Calculated properties

RPBE//r2SCAN+rVV10 predicts that the reaction Mg(C5H5)2(g) + NH2* → NH(MgC5H5)* + C5H6(g) (exchange with a surface group; the two bonds swap partners) at a surface Al atom on AlN(0001) with H background coverage around the reaction site (θ_H = 0.75 ML, neighbouring Al site occupied by H, cell area 1.00 nm²) (remark: not checked against measurements; the surface rearranged as it relaxed) has an energy of adsorption before reaction, with negative values for bound states of 0.04 eV, a reaction energy after desorption of the gaseous product, relative to the separated reactants of 0.12 eV, a reaction energy from separated reactants to adsorbed products, before desorption of 0.41 eV and an E_des of the gaseous product of -0.29 eV.

r2SCAN+rVV10 predicts that the reaction O-H* + InMe3 → O-InMe2* + CH4 (first ligand exchange) on hydroxylated α-cristobalite SiO2(101) with 4.9 single silanols per nm² (1.63 nm² supercell) (remark: not checked against measurements) has an energy of adsorption before reaction, with negative values for bound states of -0.87 eV, a reaction energy after desorption of the gaseous product, relative to the separated reactants of -1.93 eV, a reaction energy from separated reactants to adsorbed products, before desorption of -2.10 eV and an E_des of the gaseous product of 0.17 eV.

r2SCAN+rVV10 gives the etch step (*Ge)2(*GeH)GeH + CF2(g) → (*Ge)2GeH-CF2-*GeH (CF2 inserting into the Ge-Ge dimer bond) on Ge(100)-(2×1):H with one H per dimer atom (cell area 1.28 nm²) (remark: not checked against measurements) an energy change on adsorption of the intact reactant (negative if bound) of -0.20 eV and a product energy relative to the separated reactants of -2.15 eV.

rev-vdW-DF2//r2SCAN+rVV10 gives the etch step (*Si)2(*SiH)SiH + HF(g) → (*Si)2(*SiH)SiF + H2(g) (HF replacing H) on H-terminated Si(100)-(2×1), one H per dimer atom (1.18 nm² supercell) (remark: not checked against measurements) an energy of adsorption before the reaction step (negative if bound) of -0.19 eV, a ΔE_r from isolated reactants to desorbed products of -0.98 eV, a reaction energy from the separated reactants to the adsorbed products, before desorption of -1.04 eV and a desorption energy (E_des) of the gas-phase product of 0.05 eV.

RPBE//r2SCAN+rVV10 predicts that the reaction Si2H6(g) → SiH3* + SiH3* (dissociative adsorption; SiH3 goes to the Si atom and SiH3 to the Ge atom) at the two atoms of one dimer (bare Si and bare Ge) on H-terminated Si0.75Ge0.25(001)-(2×1) apart from the reaction site, pseudomorphically strained to Si (−1.0%) (2.36 nm² supercell) (remark: not checked against measurements; one random arrangement of the alloy) has an energy of adsorption before reaction, with negative values for bound states of 0.15 eV and a reaction energy from separated reactants to product of -1.51 eV.

rev-vdW-DF2//r2SCAN+rVV10 predicts that the reaction Hf(NMe2)4 → Hf(NMe2)3* + NMe2* (dissociative adsorption) on bare β-Si3N4(0001) (1.50 nm² supercell) (remark: not checked against measurements) has an energy of adsorption before reaction, with negative values for bound states of -5.61 eV.

rev-vdW-DF2//r2SCAN+rVV10 gives the reaction BCl3(g) + H* → BCl2* + HCl(g) (exchange with a surface group; the two bonds swap partners) at a surface Ge atom next to Ge on hydrogen-terminated Si(001)-2×1 surface (2.36 nm² supercell) (remark: not checked against measurements) an energy of adsorption before reaction, with negative values for bound states of -0.25 eV, a reaction energy after desorption of the gaseous product, relative to the separated reactants of 0.48 eV, a reaction energy from separated reactants to adsorbed products, before desorption of 0.35 eV and an E_des of the gaseous product of 0.13 eV.

HSE06-D3(BJ)//r2SCAN+rVV10 with a CCSD(T) cluster correction gives the etch step (*C)3SiH + CF3(g) → (*C)3Si• + CHF3(g) (CF3• taking H) on 4H-SiC(0001), with one H on each top Si atom (0.98 nm² cell) (remark: not checked against measurements; on the hexagonally stacked one of this polytype's two terraces) an energy change on adsorption of the intact reactant (negative if bound) of -0.14 eV, a relative energy of the separated products (separated reactants = 0) of -0.71 eV, a reaction energy from separated reactants to adsorbed products of -0.84 eV and a desorption energy of the gas-phase product of 0.13 eV.

HSE06-D3(BJ)//r2SCAN+rVV10 gives the etch step ClF3(g) → ClF2 (near the surface, with no covalent bond to it) + F (on 1 S), where the ClF2 is held as an anion (ClF3 breaking its Cl-F bond) on monolayer MoS2 (1.40 nm² supercell) (remark: not checked against measurements) an energy of adsorption before the reaction step (negative if bound) of -0.32 eV and a reaction energy relative to the separated reactants of -0.36 eV.

rev-vdW-DF2//r2SCAN+rVV10 gives the etch step CCl4(g) → CCl2 (on 1 O) + 2 Cl (each on 1 Ti) (CCl4 breaking its C-Cl bond) on bare r-TiO2(110) (r = rutile) (1.15 nm² supercell) (remark: not checked against measurements; sensitive to the slab's thickness) an energy of adsorption before the reaction step (negative if bound) of -0.58 eV and a reaction energy relative to the separated reactants of -2.40 eV.

ωB97M-V//r2SCAN+rVV10 predicts that the reaction GaCl3(g) + H* → GaCl2* + HCl(g) (exchange with a surface group; the molecule's Cl atom bonds to the surface group's H atom, and the rest of the molecule stays on the surface) at a surface N adatom on H-covered GaN(0001)-2×2 with N adatoms (1.05 nm² cell) (remark: not checked against measurements) has an energy of adsorption before reaction, with negative values for bound states of -3.49 eV, a reaction energy after desorption of the gaseous product, relative to the separated reactants of 0.37 eV, a reaction energy from separated reactants to adsorbed products, before desorption of -0.06 eV and an E_des of the gaseous product of 0.43 eV.

r2SCAN+rVV10 predicts that the etch step *Zn + *OH + HF(g) → *Zn-F + H2O(g) (HF turning OH into H2O, with its F going to Zn; once the site has reacted with 1 HF) on bare a-InGaZnO4 (1.16 nm² supercell) (remark: not checked against measurements; one patch of a glass that a learned potential made) has an energy of adsorption before the reaction step (negative if bound) of -0.27 eV and a reaction energy from the separated reactants to the separated products, at the best site found of 0.26 eV.

r2SCAN+rVV10 predicts that the reaction O-H* + AlMe2(OiPr) → O-AlMe(OiPr)* + CH4 (first ligand exchange) on hydroxylated monoclinic-phase ZrO2 (001), bridging OH site density 7.5 per nm² (1.07 nm² supercell) (remark: not checked against measurements) has an energy of adsorption before reaction, with negative values for bound states of -2.73 eV, a reaction energy after desorption of the gaseous product, relative to the separated reactants of -2.73 eV, a reaction energy at the most stable site found, from separated reactants to separated products of -4.22 eV, a reaction energy from separated reactants to adsorbed products, before desorption of -2.91 eV and an E_des of the gaseous product of 0.18 eV.